DFT results

r²SCAN on HSE06 geometries predicts that a Sc substitutional on Al neighboring a N interstitial in 2H-aluminium nitride (charge 0, spin 1/2, about Cs symmetry, nucleus: Sc with 6 N at 2.03 to 2.78 Å, part of the defect, 2.08 Å from the atom with the most spin) (remark: not checked against measurements; the sign means little, as η is near 1) has a nuclear quadrupole coupling constant of ⁴⁵Sc of -24.7 MHz.